compound  space group  functional  formation energy [eV/atom]
tetragonal AgZnAsO4  I-4, tetragonal  r2SCAN meta-GGA  -1.2